{"formula": "the gas-phase dissociative ionization e⁻ + CHFCl → CHCl⁺ + F + 2 e⁻", "xc": "r2SCAN-D4//ωB97X-D3(BJ)", "remark": "not checked against measurements", "thermodynamic energy threshold E_thr at 0 K [eV]": 14.07}
{"formula": "gas-phase EI fragmentation pathway FeCl2(CO)3 + e⁻ → [FeCl2(CO)2]⁺ + CO + 2e⁻", "xc": "B2GP-PLYP-D3(BJ)//ωB97X-D3(BJ)", "remark": "not checked against measurements; a ground state's spin is unsure", "thermodynamic energy threshold E_thr at 0 K [eV]": 9.20}
{"formula": "gas-phase ion-pair formation e⁻ + TiCl3(OtBu) → TiCl3⁻ + OtBu⁺ (rearranged) + e⁻", "xc": "r2SCAN-D4//ωB97X-D3(BJ)", "remark": "not checked against measurements", "thermodynamic energy threshold E_thr at 0 K [eV]": 8.46}
{"formula": "reaction Ru(C2H4)(g) + e⁻ → Ru⁻(g) + C2H4⁺(g) + e⁻", "xc": "r2SCAN-D4//ωB97X-D3(BJ)", "remark": "not checked against measurements; an atom's spin-orbit lowering may be too small", "thermodynamic energy threshold E_thr at 0 K [eV]": 11.05}
{"formula": "reaction SiH2(NCO)(g) + e⁻ → SiH(NCO)⁻(g) + H(g)", "xc": "B2GP-PLYP-D3(BJ)//ωB97X-D3(BJ)", "remark": "not checked against measurements", "thermodynamic energy threshold E_thr at 0 K [eV]": 1.36}
{"formula": "gas-phase electron-impact dissociative ionization SbCl3(OH2) + e⁻ → Cl⁺ + SbCl2(OH2) + 2e⁻", "xc": "CCSD(T)//ωB97X-D3(BJ)", "remark": "not checked against measurements", "thermodynamic energy threshold E_thr at 0 K [eV]": 16.31}
{"formula": "the gas-phase ion-pair formation e⁻ + PtO3 → PtO2⁺ + O⁻ + e⁻", "xc": "B2GP-PLYP-D3(BJ)//ωB97X-D3(BJ)", "remark": "not checked against measurements; the double hybrid and the other functionals disagree", "thermodynamic energy threshold E_thr at 0 K [eV]": 13.72}
{"formula": "gas-phase dissociative electron attachment e⁻ + TaF4(NHtBu) → TaF4 + NHtBu⁻", "xc": "ωB97M-V//ωB97X-D3(BJ)", "remark": "not checked against measurements", "thermodynamic energy threshold E_thr at 0 K [eV]": 3.29}
{"formula": "gas-phase ion-pair formation e⁻ + HfF4(thf) → HfF3(thf)⁺ + F⁻ + e⁻", "case": "thf: tetrahydrofuran", "xc": "r2SCAN-D4//ωB97X-D3(BJ)", "remark": "not checked against measurements", "thermodynamic energy threshold E_thr at 0 K [eV]": 9.05}
{"formula": "gas-phase dissociative ionization e⁻ + Si(OH)(OEt)3 → Si(OEt)3 + OH⁺ + 2 e⁻", "xc": "r2SCAN-D4//ωB97X-D3(BJ)", "remark": "not checked against measurements", "thermodynamic energy threshold E_thr at 0 K [eV]": 18.61}
{"formula": "gas-phase dissociative ionization e⁻ + MoCp(NH2) → Mo(NH2) + Cp⁺ + 2 e⁻", "xc": "CCSD(T)//ωB97X-D3(BJ)", "remark": "not checked against measurements; a large triples correction; a structure keeps a stray imaginary mode", "thermodynamic energy threshold E_thr at 0 K [eV]": 12.44}
{"formula": "reaction HfCl2I(g) + e⁻ → HfCl2⁻(g) + I(g)", "xc": "r2SCAN-D4//ωB97X-D3(BJ)", "remark": "not checked against measurements; includes a large, rough spin-orbit shift", "thermodynamic energy threshold E_thr at 0 K [eV]": 2.65}
{"formula": "the gas-phase dissociative electron attachment e⁻ + TaH2F → TaHF⁻ + H", "xc": "CCSD(T)//ωB97X-D3(BJ)", "remark": "not checked against measurements", "thermodynamic energy threshold E_thr at 0 K [eV]": 2.09}
{"formula": "ion-pair production in the gas phase (e + ZrS2 → ZrS⁺ + S⁻ + e)", "xc": "ωB97M-V//ωB97X-D3(BJ)", "remark": "not checked against measurements", "thermodynamic energy threshold E_thr at 0 K [eV]": 9.71}
{"formula": "dissociative electron capture by Co(OH)2 in the gas phase giving Co(OH) + OH⁻", "xc": "PBE0-D3(BJ)//ωB97X-D3(BJ)", "remark": "not checked against measurements", "thermodynamic energy threshold E_thr at 0 K [eV]": 2.65}
{"formula": "the gas-phase dissociative ionization e⁻ + GaF → Ga⁺ + F + 2 e⁻", "xc": "ωB97M-V//ωB97X-D3(BJ)", "remark": "not checked against measurements", "thermodynamic energy threshold E_thr at 0 K [eV]": 11.88}
{"formula": "gas-phase dissociative ionization e⁻ + SbH2(OEt) → SbH2⁺ + OEt + 2 e⁻", "xc": "ωB97M-V//ωB97X-D3(BJ)", "remark": "not checked against measurements; a structure keeps a stray imaginary mode", "thermodynamic energy threshold E_thr at 0 K [eV]": 11.29}
{"formula": "reaction SnHI2(g) + e⁻ → SnI2⁻(g) + H(g)", "xc": "ωB97M-V//ωB97X-D3(BJ)", "remark": "not checked against measurements", "thermodynamic energy threshold E_thr at 0 K [eV]": -0.69}
{"formula": "the gas-phase dissociative electron attachment e⁻ + Pd(allyl)H → Pd(allyl)⁻ (rearranged) + H", "xc": "B2GP-PLYP-D3(BJ)//ωB97X-D3(BJ)", "remark": "not checked against measurements", "thermodynamic energy threshold E_thr at 0 K [eV]": 1.69}
{"formula": "the gas-phase dissociative ionization e⁻ + SiHBrI → SiBrI + H⁺ + 2 e⁻", "xc": "PBE0-D3(BJ)//ωB97X-D3(BJ)", "remark": "not checked against measurements", "thermodynamic energy threshold E_thr at 0 K [eV]": 15.76}
{"formula": "gas-phase dissociative ionization e⁻ + GaCl(OEt) → Ga(OEt) + Cl⁺ + 2 e⁻", "xc": "B2GP-PLYP-D3(BJ)//ωB97X-D3(BJ)", "remark": "not checked against measurements", "thermodynamic energy threshold E_thr at 0 K [eV]": 15.03}
{"formula": "gas-phase dissociative ionization e⁻ + ZrCpF → ZrF⁺ + Cp + 2 e⁻", "xc": "B2GP-PLYP-D3(BJ)//ωB97X-D3(BJ)", "remark": "not checked against measurements", "thermodynamic energy threshold E_thr at 0 K [eV]": 11.53}
{"formula": "gas-phase dissociative ionization e⁻ + Ru(acac) → Ru + acac⁺ (rearranged) + 2 e⁻", "case": "acac: acetylacetonato", "xc": "PBE0-D3(BJ)//ωB97X-D3(BJ)", "remark": "not checked against measurements; a ground state's spin is unsure; an atom's spin-orbit lowering may be too small", "thermodynamic energy threshold E_thr at 0 K [eV]": 11.58}
{"formula": "ionizing electron collision that splits a free FeH molecule to give H + Fe⁺ + 2e", "xc": "CCSD(T)//ωB97X-D3(BJ)", "remark": "not checked against measurements; spin-contaminated; a ground state's spin is unsure", "thermodynamic energy threshold E_thr at 0 K [eV]": 9.65}
{"formula": "reaction SeOF(g) + e⁻ → SeF⁺(g) + O(g) + 2e⁻", "xc": "PBE0-D3(BJ)//ωB97X-D3(BJ)", "remark": "not checked against measurements", "thermodynamic energy threshold E_thr at 0 K [eV]": 14.12}
{"formula": "gas-phase dissociative ionization e⁻ + YCl2(OMe) → YCl2 + OCH3⁺ (rearranged) + 2 e⁻", "xc": "CCSD(T)//ωB97X-D3(BJ)", "remark": "not checked against measurements", "thermodynamic energy threshold E_thr at 0 K [eV]": 12.30}
{"formula": "dissociative electron attachment to gas-phase GeH2(NH3) giving GeH(NH3)⁻ (a weakly bound complex of fragments) + H", "xc": "CCSD(T)//ωB97X-D3(BJ)", "remark": "not checked against measurements", "thermodynamic energy threshold E_thr at 0 K [eV]": 2.44}
{"formula": "the gas-phase dissociative ionization e⁻ + Zr(OMe)3 → Zr(OMe)2 + OCH3⁺ (rearranged) + 2 e⁻", "xc": "B2GP-PLYP-D3(BJ)//ωB97X-D3(BJ)", "remark": "not checked against measurements; a ground state's spin is unsure", "thermodynamic energy threshold E_thr at 0 K [eV]": 12.44}
{"formula": "electron-attachment-induced CF3 loss from gas-phase C6F12O giving CF3CFC(O)CF2CF3⁻", "case": "parent molecule: perfluoro(2-methyl-3-pentanone)", "xc": "ωB97M-V//ωB97X-D3(BJ)", "remark": "not checked against measurements", "thermodynamic energy threshold E_thr at 0 K [eV]": 0.10}
{"formula": "gas-phase dissociative electron attachment e⁻ + TaCl5(PMe3) → TaCl5⁻ + PMe3", "xc": "ωB97M-V//ωB97X-D3(BJ)", "remark": "not checked against measurements; far from the other functionals", "thermodynamic energy threshold E_thr at 0 K [eV]": -1.32}
{"formula": "gas-phase electron-impact dissociative ionization MnO2Cl + e⁻ → MnOCl⁺ (rearranged) + O + 2e⁻", "xc": "B2GP-PLYP-D3(BJ)//ωB97X-D3(BJ)", "remark": "not checked against measurements; a ground state's spin is unsure; spin-contaminated", "thermodynamic energy threshold E_thr at 0 K [eV]": 13.87}
{"formula": "dissociative attachment (e + ZrCl → Zr + Cl⁻, gas phase)", "xc": "B2GP-PLYP-D3(BJ)//ωB97X-D3(BJ)", "remark": "not checked against measurements; a ground state's spin is unsure; an atom's spin-orbit lowering may be too small", "thermodynamic energy threshold E_thr at 0 K [eV]": 1.11}